TiNiZn2 [P4/mmm] / SevenNet-0 (machine-learned potential) (remark: doubtful: it relaxed to a cell whose proportions differ from the given one's by over 8%) / ΔE$_f$ -0.3 eV per atom
HgPdSi2 [Cmcm] / DFT-PBE / ΔE$_f$ 0.0 eV per atom
HfSi$_7$C$_4$Ge$_4$ [P3m1] / DFT (LDA) (remark: doubtful: it includes the strain energy of another functional's geometry) / ΔE$_f$ 0.1 eV per atom
Al4PAs3 [Amm2] / PET-OMat-S (machine-learned potential) / ΔE$_f$ -0.5 eV per atom
ScB$_2$Sb$_3$ [P$\bar{6}$m2] / MACE-MPA-0 (machine-learned potential) (remark: doubtful: it includes the strain energy of another functional's geometry) / ΔE$_f$ 0.4 eV per atom
Pb2GeSiO8 [P3] / SevenNet-l3i5 (machine-learned potential) / ΔE$_f$ -1.3 eV per atom
wurtzite SiC / SevenNet-0 (machine-learned potential) / ΔE$_f$ -0.3 eV per atom; vs observed: SiC (phase not stated): formation enthalpy = -15 kcal/mol (298 K)
HfTi$_2$ZrSi$_4$ [Pmmm] / DFT-r2SCAN / ΔE$_f$ -0.5 eV per atom
Mn6IrNiN2 [P4/mmm] / PET-OMat-S (machine-learned potential) / ΔE$_f$ -0.3 eV per atom
InB5N6 [Cm] / PET-MAD-S 1.6 (machine-learned potential) / ΔE$_f$ -0.8 eV per atom
W$_2$Re$_2$S$_3$Se$_5$ [P3m1] / PBE+D3(BJ) / ΔE$_f$ -0.4 eV per atom
LiMgBi [P4/nmm] / optB88-vdW / ΔE$_f$ -0.4 eV per atom
Ti$_3$WGe$_8$ [Amm2] / SevenNet-0 (machine-learned potential) (remark: doubtful: it relaxed to a cell whose proportions differ from the given one's by over 8%) / ΔE$_f$ -0.3 eV per atom
WAsBr [P-6m2] / PBE+D3(BJ) / ΔE$_f$ 0.2 eV per atom
TaNbSe5 [Cmcm] / DFT-PBE / ΔE$_f$ -0.3 eV per atom
HfWTe$_4$ [P2/m] / PET-OMat-S (machine-learned potential) (remark: doubtful: it includes the strain energy of another functional's geometry) / ΔE$_f$ -0.3 eV per atom
Pb3In2O5F2 [I4/mmm] / DFT-r2SCAN (remark: doubtful: it includes the strain energy of another functional's geometry) / ΔE$_f$ -1.7 eV per atom
TiS [P63mc] / MACE-MPA-0 (machine-learned potential) / ΔE$_f$ -1.0 eV per atom; vs observed: TiS (P63/mmc): formation enthalpy = -65 kcal/mol (298 K)
Re2AlB2 [Cmmm] / AM05 (remark: doubtful: it includes the strain energy of another functional's geometry) / ΔE$_f$ -0.3 eV per atom
VW$_3$Si$_8$ [Immm] / PET-OMat-S (machine-learned potential) / ΔE$_f$ -0.4 eV per atom
TiRu$_2$IrO$_8$ [Pmmm] / DFT-PBE / ΔE$_f$ -1.5 eV per atom
Ga2BiAlO6 [Cm] / DFT-PBEsol / ΔE$_f$ -1.9 eV per atom
GeC$_3$O$_8$ [C2] / optB88-vdW / ΔE$_f$ -1.2 eV per atom
Al2 Lu1 O6 Y1 [#123] / DFT-PBE (remark: doubtful: it includes the strain energy of another functional's geometry) / ΔE$_f$ -3.1 eV per atom